Computed values

Q: What does r²SCAN give for the (110) surface of Sc2GeO5 [C2/c] (ending in O over Ge, from the bulk band edges)?
A: The CBM depth below vacuum is 2.94 eV.

Q: What does r2SCAN+rVV10 give for monoclinic C14H11O4Rb [C2/c, no. 15]?
A: The energy of exfoliation is 12.1 meV Å⁻², the energy per atom required to isolate a layer from the bulk is 9 meV per atom, the monolayer ionization potential is 5.47 eV, the monolayer electron affinity χ is 1.63 eV and the overall nucleus-to-nucleus thickness of the 2D sheet is 13.88 Å.